DFT results

At the PET-MAD-S 1.6 (machine-learned potential) level, Sr<sub>2</sub>HfTiO<sub>6</sub> (Pmm2) shows a volume of 13 Å³/atom. At the MS2 level, NaPSeTe (P3m1) shows a computed band gap of 0.2 eV. According to DFT-PBEsol, Be<sub>12</sub>Hf (I4/mmm) has a computed band gap of 0.0 eV. At the DFT-PBEsol level, Zr<sub>3</sub>Si<sub>3</sub>N<sub>8</sub> (C2) (at 12 GPa) shows a computed band gap of 1.5 eV. As measured, unstrained MgO (Fm-3m) has a band gap of 7.77 eV. According to PBE0@PBE, wurtzite MgO (-1.6% [1-100] uniaxial strain) has a computed smallest direct gap of 5.870 eV. At the DFT-PBEsol level, CaTaB<sub>4</sub>C<sub>4</sub> (P4/m) shows an energy of formation of -0.1 eV/atom. At the MACE-MPA-0 (machine-learned potential) level, Na<sub>3</sub>H<sub>6</sub>AsO<sub>7</sub> (R3) shows a volume of 10 Å³/atom. At the PET-MAD-S 1.6 (machine-learned potential) level, CdZnTe<sub>2</sub> (R3m) shows a shear modulus (Hill average) of 18.48 GPa, a Young's modulus (Hill average) of 48.31 GPa, an energy relative to the P3m1 structure of -6.70 meV/atom, a Poisson's ratio (Hill average) of 0.307, a longitudinal speed of sound in a polycrystal of 3.423 km/s and a transverse speed of sound in a polycrystal of 1.807 km/s. At the DFT (LDA) level, ScInO3 (Cc) shows a mean electron mass of 0.40 m_e. At the DFT-r2SCAN level, ilmenite-type MgSnO<sub>3</sub> (R-3) (at 5 GPa) shows a computed smallest direct gap of 3.901 eV. At the MACE-MPA-0 (machine-learned potential) level, V2Re3CoGa2 (R3m) shows a volume of 14 Å³/atom. At the LAK level, fcc Pd shows a density of states at the Fermi level of 2.490 states/eV per atom and a mean Fermi velocity of 2.439 10⁵ m/s.